{"compound": "Sc2TiN2", "space_group": "#166", "method": "DFT (PBEsol)", "B_0 [GPa]": 142}
{"compound": "InGaAlSb3", "space_group": "#36", "method": "DFT (PBEsol)", "B_0 [GPa]": 49}
{"compound": "CdHfN2", "space_group": "#122", "method": "DFT (PBEsol)", "B_0 [GPa]": 138}
{"compound": "Ge4S2SeTe", "space_group": "#8", "method": "DFT (PBEsol)", "B_0 [GPa]": 45}